At the r2SCAN level, Hf3Pt2PdZnIn2 [Cm] shows a lattice parameter along the a axis of 7.437 Å, a unit-cell edge length b of 12.95 Å and a c lattice constant of 3.434 Å.
According to r2SCAN, niobium on the tantalum site (site 1 of 2) in Ta2MoSi2C5 [#156] (25% Nb doping) has a lattice parameter along the a axis of 3.215 Å, a c lattice constant of 13.80 Å, an average of the 4 shortest interatomic distances from the doping site of 2.109 Å and a lattice volume change on a per-atom basis of 0.089 %.
At the rev-vdW-DF2 level, the (11-20) surface of HfTa3C2As2 [#156] (d_slab = 8.3 Å) (remark: doubtful: it includes the strain energy of another functional's geometry) shows a γ_surf of 2.66 J/m^2.
At the rMS-RPBEl level, a neutral H interstitial in Y2Pt2Pd4B [I4/mmm] (36-atom cell, from the pure elements) (remark: doubtful: it includes the strain energy of another functional's geometry) shows a defect formation energy of 0.92 eV.